{"formula": "ScTeH", "sg": "P6̄m2", "xc": "PET-OMat-S (machine-learned potential)", "C44 [GPa]": 65.12, "Poisson's ratio (Voigt–Reuss–Hill average)": 0.195, "longitudinal acoustic velocity (polycrystalline average) [km/s]": 5.088, "transverse wave speed cT in a polycrystalline solid [km/s]": 3.133, "ΘD (elastic) [K]": 402.2}
{"formula": "alpha-cristobalite GeO2", "sg": "P41212", "case": "-1.5% biaxial strain in the (100) plane", "xc": "DFT-r2SCAN", "static dielectric constant κ": 5.4, "experiment": "unstrained GeO2 (phase not stated): static permittivity = 7.44 (in the basal plane, 298 K, infrared)"}
{"formula": "ordered ZnS₀.₄Se₀.₆", "sg": "Imm2", "case": "-2.4% uniaxial deformation along [010]", "xc": "DFT-r2SCAN", "static dielectric constant κ": 9.0}
{"formula": "rhombohedral Ni₃C", "case": "(0001) biaxial strain, ε = +1.2%", "xc": "DFT-r2SCAN", "mean atomic volume [Å³/atom]": 9.7}